Simulation summary

When randomly placed Si vacancies in SiTi (space group Pnma, orthorhombic) (defect site fraction 6.2/100 overall, 12% on Si sites, FM initial guess, static ions, mean over x, y and z) is calculated with PBEsol + Kubo-Greenwood (remark: may be somewhat high, as the method gives the perfect crystal a resistivity too; the host has few or slow carriers, so it may be off severalfold; relaxed without spin), the ρ0↑ (↑ = spin parallel to the starting moments) is 310 micro-ohm cm and the residual resistivity ρ_↓ of the spin channel antiparallel to the initial magnetic moments is 320 micro-ohm cm.